Calculated properties

| compound | symmetry | case | functional | remark | result |
|---|---|---|---|---|---|
| antiferrodistortive SrTiO3 | - | rhenium atom occupying a titanium lattice site (Re(Ti)), spin magnetic moments of 2 and 3 μB in charge states +1 and 0, respectively | DD-r2SCAN + one-dimensional multiphonon theory with HSE06 coupling | the carrier changes its orbital on the way; depends on the cell's size; may include a distortion of the host itself; such values missed their lab check badly, and real capture can be far faster | direct nonradiative multiphonon electron capture cross section at T = 300 K, initial charge state +1 1.2e-14 cm² |
| baddeleyite (ZrO2) | - | palladium atom occupying a zirconium lattice site (Pd(Zr)), overall spin moment 2 μB when the defect charge is +2, 1 μB when it is +1, metastable arrangement when it is +1 | HISS + one-dimensional multiphonon theory with HSE06 coupling | the same atoms are lower as another defect; the host also self-traps holes; such values missed their lab check badly, and real capture can be far faster | direct MPE hole capture cross section at 300 K (initial charge +1) 2.4e-17 cm² |
| β-Ga2O3 | C2/m, monoclinic | magnesium–vacancy complex (Mg(Ga)–V(Ga)), 4-fold O-coordinated Ga site (mean distance 1.84 Å) and 6-fold O-coordinated Ga site (mean distance 2.00 Å), total magnetic moment 2 μB for q = -2 and 1 μB for q = -3, metastable configuration for q = -3 | DD-r2SCAN + one-dimensional multiphonon theory with HSE06 coupling | the pair isn't bound at some charges; the host also self-traps holes; its two charges lie on unlike sites; from an extrapolated curve; other routes probably dominate; such values missed their lab check badly, and real capture can be far faster | direct MPE hole capture cross section at 300 K (initial charge -3) 7.8e-22 cm² |
| AlN | - | carbon atom occupying an aluminum lattice site (C(Al)), overall spin moment 1 μB when the defect charge is -2, 0 μB when it is -3, metastable arrangement when it is -2 | DD-r2SCAN + one-dimensional multiphonon theory with HSE06 coupling | one charge is never the lowest (negative U); such values missed their lab check badly, and real capture can be far faster | direct nonradiative multiphonon electron capture cross section at T = 300 K, initial charge state -2 7.9e-21 cm² |
| ZrSiO4 | I41/amd | vacancy of Zr, net spin 1 μB at charge +1 and 0 μB at charge 0 | DD-r2SCAN + one-dimensional multiphonon theory with HSE06 coupling | the carrier changes its orbital on the way; from an extrapolated curve; near or past the s-wave limit, so it only shows fast capture; such values missed their lab check badly, and real capture can be far faster | direct MPE hole capture cross section at 300 K (initial charge 0) 2.4e-14 cm² |
| rutile GeO2 | - | silver atom occupying a germanium lattice site (Ag(Ge)), overall spin moment 0 μB when the defect charge is +1, 1 μB when it is 0, metastable arrangement when it is +1 | r2SCAN + one-dimensional multiphonon theory with HSE06 coupling | from an extrapolated curve; other routes probably dominate; such values missed their lab check badly, and real capture can be far faster | direct nonradiative multiphonon electron capture cross section at T = 300 K, initial charge state +1 2.7e-20 cm² |
| A-La2O3 | - | iron atom occupying a lanthanum lattice site (Fe(La)), spin magnetic moments of 5 and 4 μB in charge states 0 and -1, respectively | HSE06 + one-dimensional multiphonon theory | the carrier changes its orbital on the way; one vibration describes it poorly; the host also self-traps holes; other routes probably dominate; such values missed their lab check badly, and real capture can be far faster | direct MPE hole capture cross section at 300 K (initial charge -1) 1.7e-21 cm²; direct MPE hole capture cross section at 150 K (initial charge -1) 2.9e-22 cm²; direct MPE hole capture cross section at 450 K (initial charge -1) 1.2e-20 cm²; nonradiative hole capture coefficient at 300 K, direct multiphonon emission, for a centre initially in charge state -1 1.3e-14 cm³/s; Ea of the hole-capture cross-section σp(T) around 300 K (initial charge state q = -1) 0.11 eV |
| beta-Si3N4 | P63/m | C on N's site next to interstitial H, on the N site with 3 Si neighbours at a mean 1.74 Å, net spin 1 μB at charge -1 and 0 μB at charge -2, in a metastable form at charge -1 | DD-r2SCAN + one-dimensional multiphonon theory with HSE06 coupling | one charge is never the lowest (negative U); the pair isn't bound at some charges; one vibration describes it poorly; such values missed their lab check badly, and real capture can be far faster | direct nonradiative multiphonon electron capture cross section at T = 300 K, initial charge state -1 1.3e-17 cm² |
| bixbyite In2O3 | Ia-3 | Co on In's site, on the In site with 6 O neighbours at a mean 2.18 Å, net spin 1 μB at charge +1 and 2 μB at charge 0, in a metastable form at charge 0 | HISS + one-dimensional multiphonon theory with HSE06 coupling | a lower electronic state was found; the host also self-traps holes; such values missed their lab check badly, and real capture can be far faster | direct MPE hole capture cross section at 300 K (initial charge 0) 1.8e-15 cm² |
| HfZrO4 | Pc, monoclinic | lanthanum–vacancy complex (La(Zr)–V(O)), at an O site coordinated by 1 Hf and 2 Zr (mean distance 2.11 Å), magnetic moment 0 μB in charge state +1 and 1 μB in charge state 0 | r2SCAN + one-dimensional multiphonon theory with HSE06 coupling | from an extrapolated curve; near or past the s-wave limit, so it only shows fast capture; such values missed their lab check badly, and real capture can be far faster | direct nonradiative multiphonon electron capture cross section at T = 300 K, initial charge state +1 5.1e-14 cm² |
| α-quartz SiO2 | - | carbon–vacancy complex (C(O)–V(O)), spin magnetic moments of 1 and 0 μB in charge states -1 and -2, respectively | r2SCAN + one-dimensional multiphonon theory with HSE06 coupling | the repulsion is overstated; such values missed their lab check badly, and real capture can be far faster | direct nonradiative multiphonon electron capture cross section at T = 300 K, initial charge state -1 1.4e-18 cm² |
| GaN | - | fluorine–scandium complex (F(N)–Sc(Ga)), spin magnetic moments of 0 and 1 μB in charge states +2 and +1, respectively | DD-r2SCAN + one-dimensional multiphonon theory with HSE06 coupling | one charge is never the lowest (negative U); one vibration describes it poorly; from an extrapolated curve; such values missed their lab check badly, and real capture can be far faster | direct nonradiative multiphonon electron capture cross section at T = 300 K, initial charge state +2 1.8e-13 cm² |
| rutile SnO2 | P42/mnm | Hg on Sn's site, net spin 2 μB at charge 0 and 1 μB at charge -1 | HISS + one-dimensional multiphonon theory with HSE06 coupling | from an extrapolated curve; depends on where the coupling is taken; such values missed their lab check badly, and real capture can be far faster | direct nonradiative multiphonon electron capture cross section at T = 300 K, initial charge state 0 3.6e-19 cm² |
| rutile (TiO2) | - | copper atom occupying a titanium lattice site (Cu(Ti)), spin magnetic moments of 3 and 2 μB in charge states 0 and -1, respectively | HISS + one-dimensional multiphonon theory with HSE06 coupling | the same atoms are lower as another defect; a real capture probably passes through an excited state; depends on the cell's size; the host also self-traps holes; from an extrapolated curve; other routes probably dominate; near or past the s-wave limit, so it only shows fast capture; such values missed their lab check badly, and real capture can be far faster | direct MPE hole capture cross section at 300 K (initial charge -1) 1.8e-14 cm² |
| zinc-blende SiGe | - | carbon–hydrogen complex (C(Si)–H(i)), ordered alloy, total magnetic moment 1 μB for q = 0 and 0 μB for q = -1, metastable configuration for q = -1 | DD-r2SCAN + one-dimensional multiphonon theory with HSE06 coupling | the same atoms are lower as another defect; from an extrapolated curve; other routes probably dominate; such values missed their lab check badly, and real capture can be far faster | direct MPE hole capture cross section at 300 K (initial charge -1) 1.2e-20 cm² |
| wurtzite ZnO | P63mc | Ag on Zn's site next to a vacancy of O, net spin 1 μB at charge +2 and 0 μB at charge +1 | HSE06 + one-dimensional multiphonon theory | one vibration describes it poorly; such values missed their lab check badly, and real capture can be far faster | direct MPE hole capture cross section at 300 K (initial charge +1) 7.6e-20 cm²; direct MPE hole capture cross section at 150 K (initial charge +1) 3.9e-22 cm²; direct MPE hole capture cross section at 450 K (initial charge +1) 6.5e-19 cm²; nonradiative hole capture coefficient at 300 K, direct multiphonon emission, for a centre initially in charge state +1 6.8e-13 cm³/s; Ea of the hole-capture cross-section σp(T) around 300 K (initial charge state q = +1) 0.16 eV |
| Ge | - | phosphorus–phosphorus complex (P(Ge)–P(Ge)), spin magnetic moments of 1 and 0 μB in charge states +1 and 0, respectively | DD-r2SCAN + one-dimensional multiphonon theory with HSE06 coupling | the pair isn't bound at some charges; from an extrapolated curve; other routes probably dominate; such values missed their lab check badly, and real capture can be far faster | direct nonradiative multiphonon electron capture cross section at T = 300 K, initial charge state +1 8.3e-15 cm² |
| 4H-SiC | - | scandium–carbon complex (Sc(Si)–C(i)), at a cubic (k) Si lattice site, total spin moment 0 μB in the +3 charge state and 1 μB in the +2 charge state | DD-r2SCAN + one-dimensional multiphonon theory with HSE06 coupling | the same atoms are lower as another defect; one charge is never the lowest (negative U); an unsure charge correction; the repulsion is overstated; such values missed their lab check badly, and real capture can be far faster | direct MPE hole capture cross section at 300 K (initial charge +2) 1.7e-20 cm² |
| alpha-BeO | - | fluorine atom occupying an oxygen lattice site (F(O)), spin magnetic moments of 0 and 1 μB in charge states -1 and -2, respectively | DD-r2SCAN + one-dimensional multiphonon theory with HSE06 coupling | one charge is never the lowest (negative U); such values missed their lab check badly, and real capture can be far faster | direct nonradiative multiphonon electron capture cross section at T = 300 K, initial charge state -1 2.2e-19 cm² |
| C | Fd-3m | O on C's site next to a vacancy of C, net spin 3 μB at charge -1 and 2 μB at charge -2 | HSE06 + one-dimensional multiphonon theory | the spin is unsure; a lower electronic state was found; from an extrapolated curve; such values missed their lab check badly, and real capture can be far faster | direct nonradiative multiphonon electron capture cross section at T = 300 K, initial charge state -1 9.7e-19 cm²; direct nonradiative multiphonon electron capture cross section at T = 150 K, initial charge state -1 1e-19 cm²; direct nonradiative multiphonon electron capture cross section at T = 450 K, initial charge state -1 2.7e-18 cm²; direct multiphonon electron capture coefficient at 300 K for the defect in charge state -1 1.6e-11 cm³/s; local Arrhenius activation energy of the electron-capture cross-section σn at about 300 K, trap charge -1 before capture 0.07 eV |
| Si | - | gallium–gallium complex (Ga(Si)–Ga(Si)), spin magnetic moments of 1 and 0 μB in charge states -1 and -2, respectively | r2SCAN + one-dimensional multiphonon theory with HSE06 coupling | the pair isn't bound at some charges; from an extrapolated curve; other routes probably dominate; such values missed their lab check badly, and real capture can be far faster | direct MPE hole capture cross section at 300 K (initial charge -2) 8.8e-19 cm² |
| CdTe | - | antimony atom occupying a cadmium lattice site (Sb(Cd)), spin magnetic moments of 0 and 1 μB in charge states +1 and 0, respectively | DD-r2SCAN + one-dimensional multiphonon theory with HSE06 coupling | one vibration describes it poorly; other routes probably dominate; such values missed their lab check badly, and real capture can be far faster | direct nonradiative multiphonon electron capture cross section at T = 300 K, initial charge state +1 7e-15 cm² |
| InGaZnO4 | P2/m, monoclinic | silicon–zinc complex (Si(Ga)–Zn(Ga)), cation-ordered structure, total magnetic moment 1 μB for q = +1 and 0 μB for q = 0 | HISS + one-dimensional multiphonon theory with HSE06 coupling | the carrier changes its orbital on the way; from an extrapolated curve; such values missed their lab check badly, and real capture can be far faster | direct MPE hole capture cross section at 300 K (initial charge 0) 5.7e-15 cm² |
| θ-Al2O3 | - | missing aluminum atom (V(Al)), on Al bonded to 4 O at 1.77 Å on average, magnetization 2 μB per cell at charge -1 and 1 μB per cell at charge -2, not the lowest-energy form at charge -2 | r2SCAN + one-dimensional multiphonon theory with HSE06 coupling | other routes probably dominate; such values missed their lab check badly, and real capture can be far faster | direct MPE hole capture cross section at 300 K (initial charge -2) 2.7e-15 cm² |
| GaAs | - | tin–vacancy complex (Sn(Ga)–V(As)), spin magnetic moments of 0 and 1 μB in charge states +2 and +1, respectively | DD-r2SCAN + one-dimensional multiphonon theory with HSE06 coupling | one charge is never the lowest (negative U); the carrier changes its orbital on the way; from an extrapolated curve; such values missed their lab check badly, and real capture can be far faster | direct nonradiative multiphonon electron capture cross section at T = 300 K, initial charge state +2 1.9e-14 cm² |
| polar orthorhombic HfO2 | Pca2_1, orthorhombic | tungsten atom occupying a hafnium lattice site (W(Hf)), spin magnetic moments of 1 and 2 μB in charge states +1 and 0, respectively | HISS + one-dimensional multiphonon theory with HSE06 coupling | other routes probably dominate; such values missed their lab check badly, and real capture can be far faster | direct nonradiative multiphonon electron capture cross section at T = 300 K, initial charge state +1 9.7e-23 cm² |
| Cu2O | Pn-3m | Mg on Cu's site, net spin 0 μB at charge +1 and 1 μB at charge 0 | r2SCAN + one-dimensional multiphonon theory with HSE06 coupling | it has rearranged away from the named sites; depends on the cell's size; other routes probably dominate; such values missed their lab check badly, and real capture can be far faster | direct MPE hole capture cross section at 300 K (initial charge 0) 2.9e-21 cm² |